CaPdAs2 (Cmcm, no. 63) was studied in DFT-r2SCAN, where its maximum ρλ over the transport axes equals 42.7 ×10⁻¹⁶ Ω m². Within r²SCAN+rVV10, RbGdTeSe (R3m, no. 160) is found to have a net magnetic moment μ of 0.0 μB/atom. Within DFT-r2SCAN, CrRh2Zn (P4/mmm, no. 123) is found to have a chromium 3d occupation number per atom of 4.8, an occupied Cr 3d band center relative to the Fermi level of -2.32 eV, a rhodium 4d occupation number per atom of 8.5, an occupied Rh 4d band center relative to the Fermi level of -2.81 eV, a zinc 3d occupation number per atom of 10 and an occupied Zn 3d band center relative to the Fermi level of -7.17 eV. Na3CuO3 (P4_2/mnm, no. 136) was studied in r²SCAN shifted to the HSE06 gap, where its ordinary index n_o at 589 nm (E ⊥ c) equals 2.41 and its index of refraction for c-polarized light (589 nm) equals 1.68.